Calculated properties

[DFT (r2SCAN)] VCr2Ru (F-43m, #216): plasma frequency = 3.21 eV, rms Fermi velocity = 2.45 ×10⁵ m/s, resistivity times mean free path = 13.0 ×10⁻¹⁶ Ω m², spin polarisation of current = 35 %
[DFT (r2SCAN)] Sc9Mg3O2 (P-3m1, #164): plasma frequency = 2.18 eV, rms Fermi velocity = 2.07 ×10⁵ m/s, resistivity times mean free path = 22.5 ×10⁻¹⁶ Ω m², lowest plasma frequency = 1.82 eV, highest plasma frequency = 2.34 eV, resistivity times mean free path along best axis = 19.4 ×10⁻¹⁶ Ω m²
[DFT (r2SCAN)] Cs2Pa3UO12 (R-3m, #166): plasma frequency = 0.61 eV, rms Fermi velocity = 0.77 ×10⁵ m/s, resistivity times mean free path = 108 ×10⁻¹⁶ Ω m², lowest plasma frequency = 0.57 eV, highest plasma frequency = 0.63 eV, resistivity times mean free path along best axis = 101 ×10⁻¹⁶ Ω m²
[DFT (r2SCAN)] Hf2NiSi2 (C2/m, #12): plasma frequency = 3.02 eV, rms Fermi velocity = 3.06 ×10⁵ m/s, resistivity times mean free path = 19.4 ×10⁻¹⁶ Ω m², lowest plasma frequency = 2.72 eV, highest plasma frequency = 3.29 eV, resistivity times mean free path along best axis = 17.5 ×10⁻¹⁶ Ω m²
[DFT (r2SCAN)] Sc2SiSe (R-3m, #166): plasma frequency = 2.68 eV, rms Fermi velocity = 5.82 ×10⁵ m/s, resistivity times mean free path = 40.9 ×10⁻¹⁶ Ω m², lowest plasma frequency = 2.35 eV, highest plasma frequency = 2.82 eV, resistivity times mean free path along best axis = 37.3 ×10⁻¹⁶ Ω m²
[DFT (r2SCAN)] TaNbRu (P3m1): plasma frequency = 4.82 eV, rms Fermi velocity = 6.23 ×10⁵ m/s, resistivity times mean free path = 14.1 ×10⁻¹⁶ Ω m², lowest plasma frequency = 4.69 eV, highest plasma frequency = 5.07 eV, resistivity times mean free path along best axis = 12.5 ×10⁻¹⁶ Ω m²
[DFT (r2SCAN)] Ca2Zn2GeSi (P-6m2, #187): plasma frequency = 1.37 eV, rms Fermi velocity = 3.49 ×10⁵ m/s, resistivity times mean free path = 114 ×10⁻¹⁶ Ω m², lowest plasma frequency = 1.08 eV, highest plasma frequency = 1.50 eV, resistivity times mean free path along best axis = 114 ×10⁻¹⁶ Ω m²
[r2SCAN+rVV10] vulcanite CuTe: plasma frequency = 5.26 eV, rms Fermi velocity = 8.17 ×10⁵ m/s, resistivity times mean free path = 15.9 ×10⁻¹⁶ Ω m², lowest plasma frequency = 1.20 eV, highest plasma frequency = 7.65 eV, resistivity times mean free path along best axis = 9.00 ×10⁻¹⁶ Ω m²
[DFT (r2SCAN)] HfOsSi (P-62m): plasma frequency = 4.34 eV, rms Fermi velocity = 5.36 ×10⁵ m/s, resistivity times mean free path = 14.9 ×10⁻¹⁶ Ω m², lowest plasma frequency = 2.51 eV, highest plasma frequency = 6.63 eV, resistivity times mean free path along best axis = 6.93 ×10⁻¹⁶ Ω m²
[DFT (r2SCAN)] TaNbIn (I4mm, #107): plasma frequency = 4.15 eV, rms Fermi velocity = 4.42 ×10⁵ m/s, resistivity times mean free path = 13.0 ×10⁻¹⁶ Ω m², lowest plasma frequency = 2.22 eV, highest plasma frequency = 4.84 eV, resistivity times mean free path along best axis = 9.61 ×10⁻¹⁶ Ω m²
[DFT (r2SCAN)] ZrGe (Cmcm): plasma frequency = 3.35 eV, rms Fermi velocity = 5.25 ×10⁵ m/s, resistivity times mean free path = 24.5 ×10⁻¹⁶ Ω m², lowest plasma frequency = 3.23 eV, highest plasma frequency = 3.57 eV, resistivity times mean free path along best axis = 22.2 ×10⁻¹⁶ Ω m²
[DFT (r2SCAN)] LaCrSi2 (Cmcm, #63): plasma frequency = 2.17 eV, rms Fermi velocity = 3.08 ×10⁵ m/s, resistivity times mean free path = 35.2 ×10⁻¹⁶ Ω m², lowest plasma frequency = 1.49 eV, highest plasma frequency = 2.82 eV, resistivity times mean free path along best axis = 22.2 ×10⁻¹⁶ Ω m²
[DFT (r2SCAN)] La5Pt2Sb (I4/mcm, #140): plasma frequency = 2.17 eV, rms Fermi velocity = 2.59 ×10⁵ m/s, resistivity times mean free path = 29.9 ×10⁻¹⁶ Ω m², lowest plasma frequency = 1.65 eV, highest plasma frequency = 2.39 eV, resistivity times mean free path along best axis = 25.7 ×10⁻¹⁶ Ω m²
[DFT (r2SCAN)] CoZn4 (I4/m, #87): plasma frequency = 5.14 eV, rms Fermi velocity = 10.2 ×10⁵ m/s, resistivity times mean free path = 21.3 ×10⁻¹⁶ Ω m², lowest plasma frequency = 5.06 eV, highest plasma frequency = 5.28 eV, resistivity times mean free path along best axis = 20.3 ×10⁻¹⁶ Ω m²
[DFT (r2SCAN)] Na3Ce2HfS6 (C2/m, #12): plasma frequency = 1.38 eV, rms Fermi velocity = 1.94 ×10⁵ m/s, resistivity times mean free path = 53.1 ×10⁻¹⁶ Ω m², lowest plasma frequency = 1.08 eV, highest plasma frequency = 1.55 eV, resistivity times mean free path along best axis = 43.2 ×10⁻¹⁶ Ω m²
[DFT (r2SCAN)] CaCrFeC2 (I-4m2, #119): plasma frequency = 3.05 eV, rms Fermi velocity = 3.38 ×10⁵ m/s, resistivity times mean free path = 18.3 ×10⁻¹⁶ Ω m², lowest plasma frequency = 1.55 eV, highest plasma frequency = 3.57 eV, resistivity times mean free path along best axis = 13.4 ×10⁻¹⁶ Ω m²